Compound, Symmetry, Method, Result
HfPd2Pt intermetallic, Cmcm, r2SCAN, asymmetry parameter η of the Hf EFG tensor 0.20
Sr2LaZn, P4mm, r2SCAN, asymmetry parameter η of the La EFG tensor 0.00; asymmetry parameter η of the Zn EFG tensor 0.00
La3NiIr2Zn3 intermetallic, P-62m, r2SCAN, asymmetry parameter η of the La EFG tensor 0.73
Mn2Rh4Ir3 intermetallic, C2/m, r2SCAN, asymmetry parameter η of the Mn EFG tensor 0.11
iridium niobium silicide Ir2NbSi, Cmcm, r2SCAN, asymmetry parameter η of the Si EFG tensor 0.09
HfAu6Al intermetallic, C2/m, r2SCAN, asymmetry parameter η of the Hf EFG tensor 0.44
Nb3V3Ir2 intermetallic, R32, r2SCAN, asymmetry parameter η of the V EFG tensor 0.79
C11H8AuCl2N, Cc, r2SCAN+rVV10, asymmetry parameter η of the N EFG tensor 0.33; electric field gradient V_zz at Au 21.1 ×10²¹ V/m²; asymmetry parameter η of the Au EFG tensor 0.44
WFe3Ir4, C2/m, r2SCAN, asymmetry parameter η of the W EFG tensor 0.47
scandium nickel iridium boride Sc2NiIr5B2, P4/mbm, r2SCAN, asymmetry parameter η of the B EFG tensor 0.00
Y3RuPt2InSn2, Amm2, r2SCAN, asymmetry parameter η of the Ru EFG tensor 0.09; electric field gradient V_zz at Pt 41.9 ×10²¹ V/m²; asymmetry parameter η of the Pt EFG tensor 0.06
C10H8HgI2N2S2, C2/c, r2SCAN+rVV10, asymmetry parameter η of the N EFG tensor 0.19; electric field gradient V_zz at Hg -26.9 ×10²¹ V/m²; asymmetry parameter η of the Hg EFG tensor 0.11
LaPtZn3 intermetallic, Cmcm, r2SCAN, asymmetry parameter η of the La EFG tensor 0.29; electric field gradient V_zz at Pt 35.1 ×10²¹ V/m²; asymmetry parameter η of the Pt EFG tensor 0.41
TaMn2Pt intermetallic, P4/mmm, r2SCAN, asymmetry parameter η of the Mn EFG tensor 0.09
barium palladium phosphide Ba8PdP2, C2/m, r2SCAN, asymmetry parameter η of the P EFG tensor 0.11
magnesium iridium indium boride Mg2Ir5InB2, P4/mbm, r2SCAN, asymmetry parameter η of the B EFG tensor 0.37
BaAuScTe2Se, Cmcm, r2SCAN+rVV10, asymmetry parameter η of the Ba EFG tensor 0.17; electric field gradient V_zz at Au -3.17 ×10²¹ V/m²; asymmetry parameter η of the Au EFG tensor 0.35
YPtCuGe2, I-4m2, r2SCAN, asymmetry parameter η of the Ge EFG tensor 0.30
strontium cobalt iridium oxide SrCoIrO6, P312, r2SCAN+U, asymmetry parameter η of the Co EFG tensor 0.52
iron gold chromium sulfide FeAu2CrS4, P-3m1, r2SCAN, asymmetry parameter η of the Cr EFG tensor 0.33
MoNi2Pt6 intermetallic, C2/m, r2SCAN, asymmetry parameter η of the Mo EFG tensor 0.13
CoNi4Rh2Ir intermetallic, P2/m, r2SCAN, asymmetry parameter η of the Co EFG tensor 0.24; electric field gradient V_zz at Ir 4.99 ×10²¹ V/m²; asymmetry parameter η of the Ir EFG tensor 0.99